First-principles data

Within PBE+D3(BJ), titanium disulfide [P-3m1, No. 164] is found to have a lowest optical phonon at the zone centre (negative if imaginary) of 167.2 cm⁻¹. Within SevenNet-0 (machine-learned potential), SrAl2TiO6 [I-42m, No. 121] is found to have a lowest optical phonon at the zone centre (negative if imaginary) of -252.1 cm⁻¹. Within SevenNet-0 (machine-learned potential), lead metastannate [Amm2, No. 38] is found to have a lowest optical phonon at the zone centre (negative if imaginary) of -53.89 cm⁻¹. Within GGA-PBE, a 2D slab of MoSeTe (biaxially strained in plane by +1%) is found to have a lowest optical phonon at the zone centre (negative if imaginary) of 132.7 cm⁻¹. A sheet of ZnHgBr4 (+1.2% biaxial strain in its plane) was studied in GGA-PBEsol, where its lowest optical phonon at the zone centre (negative if imaginary) equals 37.93 cm⁻¹. Within PBE+D3, rhombohedral Sb [R-3m] (+2% biaxial strain in the (0001) plane, other dimensions held) is found to have a lowest optical phonon at the zone centre (negative if imaginary) of 93.48 cm⁻¹. θ-TaN [P-6m2] (+1% biaxial strain in the (0001) plane) was studied in GGA-PBE, where its lowest optical phonon at the zone centre (negative if imaginary) equals 497.5 cm⁻¹. Al4AsPSb2 [Pm, No. 6] was studied in GGA-PBE, where its lowest optical phonon at the zone centre (negative if imaginary) equals 60.50 cm⁻¹. CdZn3Te4 [P-43m, No. 215] was studied in GGA-PBEsol, where its lowest optical phonon at the zone centre (negative if imaginary) equals 42.73 cm⁻¹ and its birefringence (extraordinary less ordinary index) equals 0.000. Within GGA-PBEsol, AlCu2InO4 [P-3m1, No. 164] (under biaxial strain of -2.4% in the (0001) plane) is found to have a lowest optical phonon at the zone centre (negative if imaginary) of 48.57 cm⁻¹. Within MACE-MPA-0 (machine-learned potential), 4H-GeC [P63mc] (+2% biaxial strain in the (0001) plane, other dimensions held) is found to have a lowest optical phonon at the zone centre (negative if imaginary) of 109.5 cm⁻¹. orthorhombic perovskite barium titanate (under biaxial strain of +2% in the (100) plane) was studied in GGA-PBEsol, where its lowest optical phonon at the zone centre (negative if imaginary) equals 154.5 cm⁻¹, its mean electronic relative permittivity equals 5.668 and its long-wavelength refractive index (mean over directions) equals 2.381. Experiment gives unstrained BaTiO3 (P4mm) an electronic permittivity of 5.76 (square of refractive index). Experiment gives unstrained BaTiO3 (orthorhombic, Amm2) a refractive index of 2.395 (at 589 nm, least principal value).